Calculated properties

According to LAK on r2SCAN geometries, an In atom (bonded to 5 O; 3.00 Å from the defect) at an O vacancy (charge 0; the missing O was bonded to 1 In and 2 Ga; nearest metals Ga at 1.1 Å, Ga at 1.7 Å, In at 2.6 Å, In at 3.0 Å and Zn at 3.3 Å) in In-Ga-Zn oxide (amorphous, 2:1:1 metal atomic ratio) (remark: such values missed their lab check, which had only other elements; a learned potential made the glass) has a ¹¹⁵In quadrupolar coupling constant C_Q of -187 MHz.